Calculated properties

* GaAs/GaAsP (P content 25%) heterojunction on GaAs(001): HSE06+SOC conduction-band offset (second layer minus the first layer) 0.135 eV, valence-band offset (first layer minus the second layer) 0.067 eV, calculated band gap of the first layer 1.304 eV, calculated band gap of the second layer 1.506 eV
* crystalline Cu₃Ni electrode on Al₂O₃, interfacial oxygen 7 nm⁻²: r²SCAN (remark: a learned potential made the glass) work function of the separated electrode 5.841 eV, ideal work of separation with unrelaxed surfaces 2.709 J/m^2
* 1L-Mo₀.₇₅W₀.₂₅Te₂/1L-MoTeSe: r²SCAN+rVV10 Eb 17.46 meV/Å^2, interlayer spacing 3.679 angstrom, interface dipole (ID) -0.112 eV
* ScRh/InGaP₂(110) Schottky junction: r²SCAN with HSE06 band edges (remark: this method failed its lab check) ΦBn 0.65 eV, ΦBp 1.08 eV
* I-42d AgGaS2(101) on P42/ncm AuBr(001): r²SCAN+rVV10 work of separation 0.22 J/m^2, d_min (film–substrate) 3.03 angstrom, dipole-induced potential shift at the interface 0.31 eV
* Mg₂Si(110) (Fm3̄m) grown on GaN(110) (F4̄3m): r²SCAN+rVV10 work of separation 2.22 J/m^2, d_min (film–substrate) 2.09 angstrom, dipole-induced potential shift at the interface -0.17 eV
* I-42d CaGeN2(101) on C2/c SrGa4O7(100): r²SCAN+rVV10 with HSE06 band edges valence-band offset (film minus the substrate) 1.33 eV, conduction-band offset (film minus the substrate) 0.96 eV
* Al in place of Si at the interface of C49-TiSi2(010) on Si(001), 1.69×10¹⁴ per cm²: r²SCAN (remark: a nearly equal site gives another shift; the contact is strongly strained; an idealized interface; this method failed its lab check) segregation energy relative to bulk silicon -1.13 eV, ΔE_seg from C49-TiSi₂ -0.27 eV, energy of the impurity in bulk C49-TiSi₂ with respect to bulk silicon -0.86 eV
* P63/mmc La(0001) on Pmn21 Cu2HgSiS4(010): r²SCAN+rVV10 with HSE06 band edges (remark: this method failed a lab check: a barrier's change between two metals on one substrate) ΦBn 0.90 eV, ΦBp 0.74 eV
* In(101)/La₂O₃(0001) interface: r²SCAN+rVV10 interfacial separation 2.52 angstrom
* Fm-3m Ac(111) on P21/m V2O5(001): r²SCAN+rVV10 d_min (film–substrate) 2.33 angstrom, dipole-induced potential shift at the interface -4.09 eV
* LaNi₂(111) (Fd3̄m) grown on TiS₂(0001) (P3̄m1): r²SCAN+rVV10 (remark: this method failed a lab check: work of separation) work of separation 1.79 J/m^2
* Rh/GaP(110) Schottky junction: r²SCAN γ_int -0.72 J/m^2
* TaN(112̄0) (P6̄m2) grown on CaNb₂O₄(010) (Pbcm): r²SCAN+rVV10 d_min (film–substrate) 2.65 angstrom, dipole-induced potential shift at the interface 2.27 eV
* P63/mmc Ti2AlN(0001) on R-3 La4Ti3O12(01-12): r²SCAN+rVV10 d_min (film–substrate) 1.96 angstrom, dipole-induced potential shift at the interface 3.53 eV
* TiCu₂Al/Ge(110) Schottky junction: r²SCAN γ_int 0.74 J/m^2
* Zn₀.₅₆₂₅Cd₀.₄₃₇₅S₀.₅₆₂₅Te₀.₄₃₇₅/HgCdS (Hg content 18.75%) heterojunction on InP(110): HSE06+SOC conduction-band offset (second layer minus the first layer) -0.608 eV, valence-band offset (first layer minus the second layer) 0.680 eV, calculated band gap of the first layer 1.652 eV, calculated band gap of the second layer 1.725 eV
* Pm-3m VIr3(110) on R3m GeTe(11-20): r²SCAN+rVV10 d_min (film–substrate) 2.47 angstrom, dipole-induced potential shift at the interface 0.08 eV
* β-(Al0.375Ga0.625)2O3/β-(Al0.25Ga0.75)2O3 heterojunction on β-(Al0.375Ga0.625)2O3(001): a dielectric-dependent hybrid+SOC (remark: this method failed a lab check: barrier for holes) valence-band offset (first layer minus the second layer) -0.089 eV
* Sr₀.₅Pb₀.₅GeO₃/SrTiO₃ heterojunction on Sr₀.₅Pb₀.₅GeO₃(001): a dielectric-dependent hybrid+SOC valence-band offset (first layer minus the second layer) 0.741 eV, calculated band gap of the first layer 1.280 eV, calculated band gap of the second layer 3.647 eV
* Au(111)/BP(110) interface: r²SCAN+rVV10 interfacial separation 2.18 angstrom
* Cd/CdS(101̄0) Schottky junction: r²SCAN with HSE06 band edges (remark: this method failed a lab check: a barrier's change between two contacts on one III–V crystal; this method failed a lab check: a barrier's change between two nitrides or other such compounds on Si or Ge) ΦBn 0.34 eV, ΦBp 1.82 eV
* Sb₂Te(0001) (P3̄m1) grown on Al₂O₃(0001) (R3̄c): r²SCAN+rVV10 (remark: this method failed a lab check: work of separation) work of separation 0.44 J/m^2
* MgCl₂(0001) (P3̄m1) grown on ZnS(110) (F4̄3m): r²SCAN+rVV10 work of separation 0.16 J/m^2, d_min (film–substrate) 3.37 angstrom, dipole-induced potential shift at the interface -0.06 eV
* CuPd(110) on C(0001) (graphite structure): r²SCAN+rVV10 interfacial separation 3.09 angstrom
* I41/a BaWO4(001) on P21/c ZnAs2(100): r²SCAN+rVV10 with HSE06 band edges valence-band offset (film minus the substrate) -4.49 eV, conduction-band offset (film minus the substrate) 0.85 eV
* Ta₂Te₃(201̄) (C2/m) grown on Pr₂O₂Se(0001) (P3̄m1): r²SCAN+rVV10 d_min (film–substrate) 3.14 angstrom, dipole-induced potential shift at the interface 0.22 eV
* MgAl₂O₄(100) (Fd3̄m) grown on RuAl(100) (Pm3̄m): r²SCAN+rVV10 (remark: an idealized interface; this method failed its lab check) ion-clamped inverse interfacial capacitance Ci⁻¹ 0.1 m²/F, ΔEOT in the optical (ion-clamped) limit 0.0 angstrom
* Ca2In on AlN(0001): r²SCAN with HSE06 band edges (remark: this method failed its lab check) ΦBn 2.12 eV, ΦBp 3.49 eV
* monolayer ZrS2 on Bi(0001): r²SCAN+rVV10 with HSE06 band edges (remark: this method failed a lab check: a barrier's change between two contacts, against spectra) ΦBn 0.247 eV, ΦBp 1.74 eV
* AgInTe₂(001) (I4̄2d)/CdTe(100) (F4̄3m) stack, fit 2: r²SCAN+rVV10 (remark: not checked against measurements) valence-band offset (film minus the substrate) 0.43 eV, conduction-band offset (film minus the substrate) -0.11 eV
* HoS(100) (Fm3̄m) grown on Ca₃BN₃(110) (P4/mmm): r²SCAN+rVV10 d_min (film–substrate) 2.20 angstrom, dipole-induced potential shift at the interface 0.82 eV